Simulation summary

With rev-vdW-DF2, we obtain for a neutral missing hafnium atom in HfFePd6 intermetallic (#194) (supercell size: 32 atoms) a density of states within about 0.4 eV of the Fermi energy of 0.857 states/eV per atom, a spin polarisation near the Fermi level of -18.99 %, a M_tot per cell of 15.92 μB and a largest local magnetic moment (spin contribution) of 3.267 μB. With optB88-vdW, we obtain for PtNiAl3 intermetallic (#156) a density of states within about 0.4 eV of the Fermi energy of 0.231 states/eV per atom. With hybrid DFT (HSE06), we obtain for cobalt-site iron in Co2CaSiP (#107) (sublattice concentration 1/10) a density of states within about 0.4 eV of the Fermi energy of 0.236 states/eV per atom. With TM, we obtain for aluminum-site germanium in ScNiAl intermetallic (#157) (sublattice concentration 1/9) a density of states within about 0.4 eV of the Fermi energy of 0.658 states/eV per atom. With r2SCAN-L, we obtain for silver-site platinum in silver tantalum sulfide AgTaS3 (#63) (sublattice concentration 1/6) a density of states within about 0.4 eV of the Fermi energy of 0.184 states/eV per atom. With hybrid DFT (HSE06), we obtain for aluminum-site platinum in cubic titanium trialuminide (sublattice concentration 1/24) a density of states within about 0.4 eV of the Fermi energy of 0.369 states/eV per atom. With hybrid DFT (HSE06), we obtain for the scandium indium sulfide Sc8InS4 (#87) a density of states within about 0.4 eV of the Fermi energy of 0.433 states/eV per atom. Calculations on a neutral Hf vacancy (13-fold site) in Hf6RuAl2 (P-62m) (27-atom cell) with hybrid DFT (HSE06) yield a density of states within about 0.4 eV of the Fermi energy of 0.702 states/eV per atom. Calculations on silver-site copper in lanthanum silver antimonide La5Ag2Sb (#140) (sublattice concentration 1/8) with HSE12 yield a density of states within about 0.4 eV of the Fermi energy of 0.778 states/eV per atom. With DFT (r2SCAN), we obtain for a neutral palladium antisite on the lanthanum site in lanthanum palladium boride La2Pd6B (#164) (supercell size: 27 atoms) a density of states within about 0.4 eV of the Fermi energy of 0.311 states/eV per atom. With DFT (r2SCAN), we obtain for a neutral Ca vacancy in Ca2PdCuP2 (P-6m2) (24-atom cell) a density of states within about 0.4 eV of the Fermi energy of 0.422 states/eV per atom. With OFR2, we obtain for SrCa3Zn2 intermetallic (#99) a density of states within about 0.4 eV of the Fermi energy of 0.824 states/eV per atom. With HSEsol, we obtain for Bi substituting for Te (next to 2 Cu and 2 Zr) in Cu2ZrTe3 (C2/m) (1 in 12) a density of states within about 0.4 eV of the Fermi energy of 0.190 states/eV per atom. With DFT (r2SCAN), we obtain for Al substituting for Ga (next to 6 Ga, 6 Pd and 1 Pt) in PtPd3Ga4 (R3) (1 in 16) a density of states within about 0.4 eV of the Fermi energy of 0.249 states/eV per atom. Calculations on a neutral missing nickel atom in ZrNi4Ga intermetallic (#216) (supercell size: 24 atoms) with hybrid DFT (HSE06) yield a density of states within about 0.4 eV of the Fermi energy of 0.485 states/eV per atom. With hybrid DFT (HSE06), we obtain for GeTe (Fmmm) a density of states within about 0.4 eV of the Fermi energy of 0.192 states/eV per atom.